Simulation summary

amorphous phase of In-Ga-Zn-O with 2:3:1 cation stoichiometry, H atom (neighbours Ga at 1.62 Å (which has 4 O), In at 2.07 Å (6 O); nearest O at 2.35 and 2.58 Å) at an O vacancy with one H 3.4 Å away (charge 0; as H on metal; the missing O was bonded to 2 In and 2 Ga; the metals nearest to the vacant site are In at 2.2 Å, In at 2.3 Å, Zn at 2.4 Å, In at 2.7 Å and Ga at 3.2 Å) / HSE06 on r²SCAN geometries (remark: not checked against measurements; a learned potential made the glass; this form is never the stable one in HSE06) / isotropic hyperfine coupling a_iso(¹H): 4.1 MHz / smallest-magnitude principal value of the ¹H hyperfine tensor: 3.2 MHz / second-strongest principal hyperfine coupling to the hydrogen-1 nucleus: 3.7 MHz / ¹H HFCC (largest-magnitude principal component): 5.5 MHz
InGaZnO4 in the amorphous state, H atom (neighbours Zn at 1.53 Å (which has 2 O); nearest O at 2.53 and 2.85 Å) at an O vacancy holding one H (charge 0; as H on metal; the missing O was bonded to 1 Ga and 2 Zn; nearest metals Zn at 1.8 Å, Ga at 1.9 Å, Zn at 2.0 Å, Zn at 2.7 Å and Zn at 3.3 Å) / LAK on r²SCAN geometries (remark: not checked against measurements; a learned potential made the glass; it may ionize in a larger cell; this form is never the stable one in HSE06) / isotropic hyperfine coupling a_iso(¹H): 147 MHz / smallest-magnitude principal value of the ¹H hyperfine tensor: 144 MHz / second-strongest principal hyperfine coupling to the hydrogen-1 nucleus: 145 MHz / ¹H HFCC (largest-magnitude principal component): 151 MHz
Ga-Zn-O in the amorphous phase (Ga:Zn at. ratio 1:2), H atom (neighbours Zn at 1.64 Å (which has 2 O), Zn at 1.82 Å (3 O); nearest O at 2.62 and 2.69 Å) at an O vacancy holding one H (charge 0; as H on metal; the missing O was bonded to 4 Zn; nearest metals Zn at 1.5 Å, Zn at 1.6 Å, Zn at 1.8 Å, Zn at 2.4 Å and Zn at 3.5 Å) / r²SCAN (remark: not checked against measurements; a learned potential made the glass; this form is never the stable one in HSE06) / isotropic hyperfine coupling a_iso(¹H): 286 MHz / smallest-magnitude principal value of the ¹H hyperfine tensor: 284 MHz / second-strongest principal hyperfine coupling to the hydrogen-1 nucleus: 286 MHz / ¹H HFCC (largest-magnitude principal component): 289 MHz
amorphous Ga2O3, H atom (neighbours Ga at 1.58 Å (which has 2 O); nearest O at 2.26 and 2.66 Å) at an O vacancy with one H 2.1 Å away (charge 0; as H on metal; the missing O was bonded to 2 Ga; the metals nearest to the vacant site are Ga at 1.2 Å, Ga at 2.2 Å, Ga at 3.2 Å, Ga at 3.5 Å and Ga at 3.5 Å) / r²SCAN (remark: not checked against measurements; a learned potential made the glass; this form is never the stable one in HSE06) / isotropic hyperfine coupling a_iso(¹H): 311 MHz / smallest-magnitude principal value of the ¹H hyperfine tensor: 307 MHz / second-strongest principal hyperfine coupling to the hydrogen-1 nucleus: 312 MHz / ¹H HFCC (largest-magnitude principal component): 314 MHz